DFT results

According to r2SCAN+rVV10, the band of the rock of CH3 bonded to Al (the 2nd highest in wavenumber of 3 such; 4 modes per cell) at the reacting site after the step O-SiMe3* + Al2Me6 → O-Al2Me5* + SiMe4 (earlier: SiMe3(NMe2) binds at O-H and loses NMe2 as HNMe2) on hydroxylated alpha-Al2O3 (0001) carrying 15.3 × 10¹⁴ bridging OH/cm² (1.4 nm² cell) (remark: such values missed their lab check in r2SCAN+rVV10; the product may have lower forms) has a harmonic wavenumber (intensity-weighted mean) of 732 cm-1 and a harmonic wavenumber with D in place of H of 629 cm-1.